Simulation summary

ThOs$_2$Ge$_2$ (space group I4/mmm) | r²SCAN, for the best-conducting or the mean polarisation (remark: above a zero of ε1 at 1.74 eV that is too damped to count) | lowest plasmon excitation energy (polarization-averaged or polarized along the best-conducting direction) 16.69 eV
Sr2RuNbO6 (space group I4/m) | r²SCAN, for the best-conducting or the mean polarisation | lowest plasmon excitation energy (polarization-averaged or polarized along the best-conducting direction) 0.89 eV
Zr$_2$TaTe$_6$ (space group C2/m) | r²SCAN, for the best-conducting or the mean polarisation (remark: above a zero of ε1 at 2.10 eV that is too damped to count) | lowest plasmon excitation energy (polarization-averaged or polarized along the best-conducting direction) 17.78 eV
C11b TaNi$_2$ | r²SCAN, for the best-conducting or the mean polarisation (remark: above a zero of ε1 at 0.96 eV that is too damped to count) | lowest plasmon excitation energy (polarization-averaged or polarized along the best-conducting direction) 16.97 eV
PrNdSb4 (space group C2/m) | r²SCAN, for the best-conducting or the mean polarisation (remark: above a zero of ε1 at 2.00 eV that is too damped to count) | lowest plasmon excitation energy (polarization-averaged or polarized along the best-conducting direction) 14.80 eV
Cu2TeSe2 (space group C2/m), wavelength: 555, thickness: 200 | PBEsol, for the best-conducting or the mean polarisation (remark: above a zero of ε1 at 0.88 eV that is too damped to count) | lowest plasmon excitation energy (polarization-averaged or polarized along the best-conducting direction) 17.69 eV
Th3Ni3Sn4 (space group I-43d) | r²SCAN, for the best-conducting or the mean polarisation (remark: above a zero of ε1 at 1.16 eV that is too damped to count) | lowest plasmon excitation energy (polarization-averaged or polarized along the best-conducting direction) 14.46 eV
delta′-Ti$_2$N | r²SCAN, for the best-conducting or the mean polarisation (remark: above a zero of ε1 at 0.51 eV that is too damped to count) | lowest plasmon excitation energy (polarization-averaged or polarized along the best-conducting direction) 14.97 eV